Computed values

[PET-OMat-S (machine-learned potential)] rhombohedral Sc₄PdCu₂Ga in R-3m: E_f = -0.53 eV per atom
[PET-OMAD-S (machine-learned potential)] (001)-oriented orthorhombic LaPtGe₂ surface in Cmcm, t_film = 4.4 Å: surface energy σ = 0.96 J/m^2
[r²SCAN+SOC] (001)-oriented orthorhombic LiLaGe₂ surface in Pnma, t_film = 21.5 Å: DOS near EF (about ±0.2 eV) = 0.232 states/eV per atom
[r²SCAN+D3(BJ)] trigonal AgSbGa₂S₅ in P3m1, 2D form, 1 layer thick (remark: doubtful): E_vac − EF = 3.87 eV
[PBEsol] BaSn₃, film, in (0001) orientation,, ca. 8 Å thick: E_vac − EF = 3.59 eV
[r2SCAN] cubic potassium niobate: Hill-averaged shear modulus GH = 125.5 GPa, E_Hill = 310.0 GPa, single-crystal elastic constant C11 = 423.8 GPa, single-crystal elastic constant C12 = 80.98 GPa, single-crystal elastic constant C44 = 101.6 GPa, νH = 0.235 [experiment: C11 = 255 GPa (cubic perovskite), C12 = 80 GPa (cubic perovskite), C44 = 90 GPa (cubic perovskite)]
[r2SCAN] (110)-oriented monoclinic Fe₂Ir surface in C2/m, t_film = 7.9 Å: DOS near EF (about ±0.2 eV) = 0.705 states/eV per atom, spin polarization near EF = -41.07 %, maximum spin magnetic moment on a single atom = 3.287 μ_B
[optB86b-vdW] triclinic Zn₁₀STe₉ in P1, neutral vacancy on the tellurium sublattice (site 6 of 9), relative to the pure elements, supercell of 40 atoms (remark: doubtful: it includes the strain energy of another functional's geometry): energy of formation = 2.86 eV
[LDA] monoclinic ZrTeSe in Cm: E_f = -1.10 eV per atom
[PBEsol] Li2AgBiCl6 in R3, neutral Li interstitial, 30-atom cell, from the pure elements: energy of formation = -0.85 eV
[r2SCAN] orthorhombic Tl₂Au₄S₃ in Pmmn, neutral hydrogen interstitial defect, relative to the pure elements, supercell of 36 atoms: energy of formation = 1.58 eV
[PBEsol] (110)-oriented orthorhombic MgPdAu₆ surface in Fmmm, t_film = 11.7 Å: surface energy σ = 1.07 J/m^2
[r2SCAN] trigonal Mn₂Ga₂Ge in P-3m1: DOS near EF (about ±0.2 eV) = 0.562 states/eV per atom, spin polarization near EF = -55.95 %, maximum spin magnetic moment on a single atom = 2.770 μ_B
[r2SCAN] monoclinic Hf₄Nb₂Al₃C₃ in C2/c, neutral hydrogen interstitial defect, supercell size: 24 atoms: DOS near EF (about ±0.4 eV) = 0.290 states/eV per atom
[HSE06] Ni₂Zn₂Ge, film, in (10-10) orientation,, ≈14-Å-thick layer, indices in the ordered crystal's lattice basis: DOS near EF (about ±0.2 eV) = 0.322 states/eV per atom
[r2SCAN] hexagonal Ta₄Al₃ in P6/mmm, neutral vacancy on the tantalum sublattice (15-fold site), 28-atom simulation cell, Al-rich chemical potentials: energy of formation = 2.66 eV
[r2SCAN] cubic MgGa₃ in Pm-3m, neutral vacancy on the gallium sublattice, 32-atom simulation cell, Ga-rich chemical potentials: energy of formation = 0.23 eV
[PBEsol] rhombohedral RhCr₃S₆ in R-3, zinc substituting for chromium (site 2 of 2), 1 of 9 replaced: substitution energy = 1.37 eV
[AM05] TaCo in Cmcm, (010) surface, 12.4 Å film: DOS near EF (about ±0.2 eV) = 1.152 states/eV per atom
[PBEsol] tetragonal KNa₂VO₄ in I-42m: E_f = -2.19 eV per atom
[PBEsol] tetragonal Y₂HfN₃ in I4/mmm, tantalum substituting for yttrium, 1 of 10 replaced: DOS near EF (about ±0.4 eV) = 0.210 states/eV per atom
[HSE06] zirconium diiodide (ZrI₂), sulfur substituting for iodine (site 1 of 2) in a sheet, 1 of 24 replaced (remark: doubtful): E_vac − E_VBM = 4.32 eV
[HSE06] (11-20)-oriented rhombohedral Ba₂PtNi surface in R3m, t_film = 8.6 Å: DOS near EF (about ±0.2 eV) = 0.638 states/eV per atom, spin polarization near EF = 7.76 %, maximum spin magnetic moment on a single atom = 0.936 μ_B
[mBJ] rhombohedral magnesium cyanamide (MgCN₂) in R-3m: directional harmonic mean hole mass ⟨1/mh*⟩⁻¹ = 1.308 m₀